First-principles data

Within r²SCAN, La5Ag4Al (space group P4/mmm) is found to have a formation energy from the elements of -0.30 eV atom⁻¹. monoclinic C$_4$H$_6$O (space group C2/c) was studied in vdW-DF-cx (remark: doubtful: it includes the strain energy of another functional's geometry), where its formation energy from the elements equals -0.13 eV atom⁻¹. hexagonal Ti$_4$AlC$_2$S (space group P$\bar{6}$m2) was studied in PET-OMAD-S (machine-learned potential), where its formation energy from the elements equals -1.07 eV atom⁻¹. trigonal HfTaSnSe$_6$ (hafnium tantalum tin selenide) (space group P3m1) was studied in MS2 (remark: doubtful: it includes the strain energy of another functional's geometry), where its formation energy from the elements equals -0.81 eV atom⁻¹.